trigonal ordered VS0.8Se1.2 (P3m1, #156) (-3.6% uniaxial strain along [1-100]) was studied in r²SCAN+D3(BJ), where its avg. transverse strain ε_T equals 0.834 %.